monoanion [MoF3(OH)(H2O)2]⁻ in water solution, six-coordinate octahedral, total spin 3/2 | ωB97M-V/SMD//B3LYP-D4 with 12 explicit outer waters | net IAO charge on the outer-sphere waters -0.24 e
Ru(10-15): SiHSiH* → 2 SiH* | optB88-vdW//rev-vdW-DF2 (remark: the same calculation in rev-vdW-DF2 missed its lab check; an adsorbate has partly split) | forward activation barrier from the adsorbed reactant 0.81 eV
bixbyite Y2O3, F-on-O substitution (F_O), lowest formation energy configuration for each q | DD-r2SCAN (remark: not checked against measurements) | relaxation volume for q = +1, E_F at the VBM 0.8 Å3 | relaxation volume of the defect with charge +1, electron chemical potential at the CBM 5.5 Å3 | minimum dE_f/dε over defect orientations for biaxial tensile strain in the (001) plane, q = +1, E_F at the VBM -12 meV/% | maximum dE_f/dε over defect orientations for biaxial tensile strain in the (001) plane, q = +1, E_F at the VBM -1 meV/% | strain sensitivity of the defect formation energy under [110] uniaxial tensile stress, signed minimum over orientations (q = +1, Fermi level at VBM) -6 meV/% | maximum strain derivative of the defect formation energy over orientations, uniaxial tension along [110], charge state +1, Fermi level at the VBM 7 meV/%
dissociative electron ionisation of isolated Ni(NH3) (products: Ni⁺, NH3, 2 e⁻) | r2SCAN-D4//ωB97X-D3(BJ) (remark: not checked against measurements; a ground state's spin is unsure) | thermodynamic energy threshold E_thr at 0 K 8.97 eV
amorphous 5:1:6 indium-gallium-zinc oxide, O atom (neighbours Zn at 1.94 Å (which has 4 O), Zn at 1.96 Å (4 O), Zn at 1.96 Å (4 O), In at 2.28 Å (6 O); 3.84 Å from the defect) at an O vacancy holding one H (charge +1; as H on metal; the missing O was bonded to 2 In and 2 Zn; nearest metals Zn at 2.0 Å, In at 2.2 Å, Zn at 2.2 Å, In at 2.3 Å and Ga at 3.7 Å) | DFT (r2SCAN) (remark: not checked against measurements; a learned potential made the glass; without the cell's charged background, about 0.2 eV higher per unit of positive charge; with the core hole its sign may differ) | initial-state chemical shift of the O 1s binding energy from its mean in the defect-free film -0.14 eV | change in the atom's initial-state O 1s binding energy on introducing the defect -0.41 eV
Mo(110)-(2×1)-O (θ = 1/2, 3-fold hollow sites), C atom (in C3H3N2; bonded to H, C and N; one of 2 alike) of reacted imidazole (split into C3H3N2 (on Mo) and H (on Mo)), adsorbate coverage of 0.89 per nm² | RPBE ΔSCF on r2SCAN+rVV10 geometries (remark: not checked against measurements; other products may be lower) | core-level C 1s binding-energy shift (relative to C bonded to H, C and N in gaseous imidazole, 1.37 and 1.37 Å from its heavy neighbours, after adding the adsorbate-free surface's work function) -0.71 eV
Ti-O bond-breaking step in wet etching of TiO2 (modeled by the Ti(OH)3-OTi(OH)3 cluster) by liquid water, extra explicit H2O: 3, medium: pure water, reaction: hydrolysis | PBE0-D3(BJ)/SMD//B3LYP-D4 (remark: this method missed its lab check; includes the metal's uptake of water; the metal may hold too few waters; forms with a further bridge, which can be much lower, were left out) | relative Gibbs energy of the pre-reactive complex (25 °C, separated reactants as zero) -4.2 kJ/mol | Gibbs energy of activation Δ‡G from separated reactants (titanium–oxygen bond cleavage, T = 25 °C) 42.9 kJ/mol | Gibbs free energy change from the separated reactants to the product complex at 25 °C 27.2 kJ/mol
non-crystalline In-Zn oxide of metal composition In:Zn = 1:5, O atom (of those within 4 Å) whose 1s level changes most at an O vacancy holding one H (charge +1) | HSE06 ΔSCF on r2SCAN geometries (remark: not checked against measurements; a learned potential made the glass; without the cell's charged background, about 0.2 eV higher per unit of positive charge; some sites include a lasting rearrangement of the glass) | mean O 1s core-level binding-energy shift over 6 sites (relative to the O mean in the defect-free film) 0.00 eV | O 1s core-level shift (CLS) from the mean O 1s BE of the defect-free film, minimum across 6 sites -0.88 eV | O 1s BE shift vs. the defect-free film's O mean (highest of 6 sites) 0.68 eV